Compound & Space group & Theory & Remark & Relative permittivity ε$_{r}$ (electronic contribution, averaged over directions) & Polarization-averaged long-wavelength refractive index \\
\hline
ordered Ba$_{0.5}$Ca$_{0.5}$PtO$_{3}$ & Amm2 & PBEsol & doubtful & 8.121 & 2.850 \\